First-principles data

r²SCAN run on Ho3Co2Zn4 (C2/m) finished: Neel point ignoring 4f magnetism = 425 K, molecular-field ordering temperature without the contribution of the 4f moments = 523 K, Weiss constant θ without 4f-electron moments = -145 K, spin-wave bandwidth = 386 meV, maximum magnon propagation speed = 120 km s⁻¹